Within r²SCAN+rVV10, SrEr2Se4 (space group Pnma) (remark: 4f levels left out) is found to have a theoretical band gap of 1.75 eV.
GaSb2Te2Cl4 (space group P-1) was studied in HSE, where its theoretical band gap equals 1.14 eV.